* amorphous indium gallium zinc oxide with an atomic ratio of In:Ga:Zn = 3:2:1, O atom (of a hydroxyl; neighbours Ga at 2.10 Å (which has 5 O), In at 2.14 Å (5 O), In at 2.33 Å (6 O); H at 0.973 Å; 0.97 Å from the defect) at interstitial H (charge -1; as a hydroxyl; nearest metals Ga at 2.6 Å, In at 2.7 Å, In at 2.8 Å, In at 3.0 Å and In at 3.4 Å): LAK ΔSCF on r2SCAN geometries (remark: a learned potential made the glass; it may ionize in a larger cell; metals trap two of the electrons, and in HSE06 such forms are almost never as stable as charge +1; without the cell's charged background, about 0.2 eV higher per unit of positive charge) O 1s core-level shift (CLS) from the mean O binding energy in the pristine film 1.68 eV
* amorphous ZrO<sub>2</sub>/amorphous Al<sub>2</sub>O<sub>3</sub> heterostructure, O atom (bonded to 3 Al at 1.73 to 1.82 Å; 4.3 Å from the defect's centre; 3.0 Å into the amorphous Al2O3 from the interface) at an O vacancy (charge +1; spin moment 1 μB; 0.5 Å into the amorphous Al2O3 from the interface) in a stack: r2SCAN ΔSCF on HSE06 geometries (remark: atoms' shifts narrowly missed their lab check; one small model of the interface; the mean of any spin-split line) O 1s core-level shift relative to the same atom in the defect-free structure 0.00 eV